When HfZrMoGe2 (Cmmm, orthorhombic) is calculated with DFT (PBEsol), the formation energy is -0.72 eV per atom.
When the (110) surface of cubic double perovskite barium holmium tantalate (11.9 Å thick film) is calculated with HSE06 hybrid DFT, the calculated band gap is 3.52 eV.
We ran r2SCAN meta-GGA on Cu substituting for Rh (next to 2 Rh and 6 Sn) in Rh3Sn4 (R-3m) (1 in 12) and found that its density of states within about 0.4 eV of the Fermi level is 0.396 states/eV per atom.
When a neutral O-site vacancy (next to 1 Mg, 2 Sn and 1 Zn) in ordered Mg1.5Zn0.5SnO4 (Imm2, orthorhombic) (28-atom simulation cell, with respect to the elemental phases) is calculated with DFT (PBEsol), the formation energy is 4.39 eV.
When Ge2MnTe4 (R-3m, rhombohedral) is calculated with r²SCAN+rVV10, the density of states within about 0.4 eV of the Fermi level is 0.365 states/eV per atom, the spin polarisation near the Fermi level is 52.12 % and the largest spin moment on one atom is 4.003 μB.
We ran MACE-MPA-0 (machine-learned potential) on a neutral Cu-site vacancy in RbK4CuO2Se (P4/mmm, tetragonal) (36-atom simulation cell, with respect to the elemental phases) and found that its formation energy is 1.92 eV.
We ran rev-vdW-DF2 on Hf2PtSe3Te3 (Cm, monoclinic) and found that its calculated smallest direct gap is 0.351 eV.
When weberite-type Ag2Te2O7 is calculated with DFT (PBEsol), the volume is 12.9 Å³ per atom.
When the (11-20) surface of Sr2CuO2Br (R-3m) (4.0 Å film) is calculated with DFT (PBEsol), the ionization potential is 3.26 eV.
We ran SevenNet-0 (machine-learned potential) on Ca4PdAg (P4/mcc, tetragonal) (remark: without LO-TO splitting) and found that its highest zone-center phonon frequency is 174 cm⁻¹.
When the (11-20) surface of K5AuP2 (R-3m) (13.9 Å film) is calculated with HISS+SOC, the calculated smallest direct gap is 0.702 eV.
When the (100) surface of Cs2CdGeTe4 (I-42m, tetragonal) (13.5 Å thick film) is calculated with r2SCAN meta-GGA, the electron affinity is 3.94 eV.
When the (10-10) surface of MgNi (P63/mmc, hexagonal) (12.9 Å thick film) is calculated with DFT-LDA, the density of states within about 0.2 eV of the Fermi level is 0.621 states/eV per atom.
When the neutral Te self-interstitial in ordered Cd0.2Zn0.8Te (I-4, tetragonal) (30-atom simulation cell, with respect to the elemental phases) is calculated with MACE-MPA-0 (machine-learned potential), the formation energy is 2.24 eV.
When the (001) surface of TaNb5Mo6 (Immm, orthorhombic) (13.5 Å thick film) is calculated with r2SCAN meta-GGA, the density of states within about 0.2 eV of the Fermi level is 0.839 states/eV per atom.
We ran HSEsol on the (311) surface of calcium fluoride (Fm-3m, cubic) (9.8 Å thick film) (remark: doubtful: it includes the strain energy of another functional's geometry) and found that its surface energy is 0.97 J/m². Experiment gives CaF2 (Fm-3m) a surface energy of 0.45 J/m² (298 K).
We ran vdW-DF2 on a N substitutional on O in K2H2MnOF5 (P21/m, monoclinic) (substituted fraction x = 1/4) (remark: not the ground state; doubtful: it includes the strain energy of another functional's geometry) and found that its substitution energy is 3.97 eV.
When the (001) surface of LiO2 (Pa-3) (12.0 Å film) is calculated with r²SCAN+D4, the density of states within about 0.2 eV of the Fermi level is 0.351 states/eV per atom.
When a Hf substitutional on Ti in ZrTi2TaGe2 (P4mm, tetragonal) (substituted fraction x = 1/8) is calculated with rev-vdW-DF2, the density of states within about 0.4 eV of the Fermi level is 0.698 states/eV per atom.
When the (100) surface of SrZnOTe (Cmc21, orthorhombic) (8.5 Å thick film) is calculated with r²SCAN+rVV10, the ionization potential is 5.10 eV.
When the (010) surface of strontium orthosilicate (Fddd, orthorhombic) (5.1 Å thick film) is calculated with HISS, the ionization potential is 6.66 eV.
We ran r²SCAN+rVV10 on the (11-20) surface of Li4SrBi2 (R-3m, rhombohedral) (7.2 Å thick film) and found that its electron affinity is 3.40 eV.
We ran r2SCAN meta-GGA on the (110) surface of Cs2HgF6 (Fm-3m) (6.4 Å film) and found that its surface energy is 0.14 J/m².
When a neutral Sn-site vacancy (9-fold site) in SrPdSn3 (I4mm, tetragonal) (25-atom simulation cell) is calculated with TASK, the density of states within about 0.4 eV of the Fermi level is 0.321 states/eV per atom.